Computed values

## (101)-oriented α-cristobalite SiO2 with a single-silanol surface concentration of 4.9 × 10¹⁴ cm⁻², O atom (in C4FeO4; bonded to C; O-C 1.14 Å; one of 2 alike) of the adsorbed product of the step Fe(CO)5 → Fe(CO)4* + CO, coverage = 0.61/nm2
r2SCAN+rVV10 results
remark: the product may have lower forms
height above the adsorbate-free surface's top heavy atom: 1.4 Å